DFT results

We ran LAK on r2SCAN geometries on a Zn atom (neighbours O at 1.91, 2.01, 2.02 and 2.12 Å; H at 1.79 Å; nearest metal In at 3.04 Å; 1.79 Å from the defect) at interstitial H (charge 0; as H on metal; nearest metals Zn at 1.8 Å, Zn at 1.8 Å, Zn at 3.4 Å, Zn at 3.4 Å and Ga at 3.5 Å) in a-InGaZnO$_{4}$ (low density, 5.53 g/cc) (remark: a learned potential made the glass; the isotropic part lacks core polarization; this form is never the stable one in HSE06) and found that its isotropic ⁶⁷Zn hyperfine coupling is -48.6 MHz, its principal ⁶⁷Zn hyperfine value (smallest in size) is -30.0 MHz, its principal ⁶⁷Zn hyperfine value (middle in size) is -51.3 MHz and its principal ⁶⁷Zn hyperfine value (largest in size) is -64.5 MHz.